r2SCAN gives a neutral C vacancy in witherite (barium carbonate) (at the C-rich extreme) a formation energy before geometry optimization of 10.19 eV.

r2SCAN gives a neutral Al vacancy in intermetallic LuMn₄Al₈ [I4/mmm, No. 139] (Al-rich chemical potentials, position 8i, (x, y, z) = (0.34, 0, 0)) a formation energy before geometry optimization of 2.29 eV.